According to r²SCAN, Fe2CoZnN (P4/mmm) has an ε1 at 633 nm of 4.6 and an ε2 at 633 nm of 17.
According to r2SCAN+rVV10, LiBa2Pd4Bi3 (P-4m2) has an ε1 at 633 nm of -1.7 and an ε2 at 633 nm of 10.
According to r²SCAN, SrScGa4 (P6/mmm) has an ε1 at 633 nm of -0.78 and an ε2 at 633 nm of 19.
At the r²SCAN level, Zr5Pb3Si (P63/mcm) shows an ε1 at 633 nm of 4.7 and an ε2 at 633 nm of 22.
At the r²SCAN level, Ca3Ni2Rh2As4 (P-3m1) shows an ε1 at 633 nm of 3.4 and an ε2 at 633 nm of 12.
At the r²SCAN level, YPd9Sn2 (P4/mmm) shows an ε1 at 633 nm of -3.7 and an ε2 at 633 nm of 27.
At the r²SCAN level, RhPdB (Fdd2) shows an ε1 at 633 nm of -1.3 and an ε2 at 633 nm of 17.
According to r²SCAN, MgIn2Ga6 (P6/mmm) has an ε1 at 633 nm of -17 and an ε2 at 633 nm of 38.
According to r²SCAN, Ca3La3Ge4 (Amm2) has an ε1 at 633 nm of 8.2 and an ε2 at 633 nm of 18.
According to r²SCAN, Pt6Cu5Ge (Cmmm) has an ε1 at 633 nm of -3.9 and an ε2 at 633 nm of 20.
At the r²SCAN level, Ba2Pd6ZnBi (C2/m) shows an ε1 at 633 nm of 2.3 and an ε2 at 633 nm of 21.
According to r²SCAN, Ba4Ga5 (P63/mmc) has an ε1 at 633 nm of -0.07 and an ε2 at 633 nm of 23.
According to r²SCAN, Mg2HfZr (P21/m) has an ε1 at 633 nm of -4.0 and an ε2 at 633 nm of 28.
According to r²SCAN, ScAuGe (P63mc) has an ε1 at 633 nm of 16 and an ε2 at 633 nm of 24.
At the r²SCAN level, La2Ga2Al (P4/mbm) shows an ε1 at 633 nm of -2.6 and an ε2 at 633 nm of 28.
At the r²SCAN level, Ca2Au7Ga2 (C2/m) shows an ε1 at 633 nm of -12 and an ε2 at 633 nm of 12.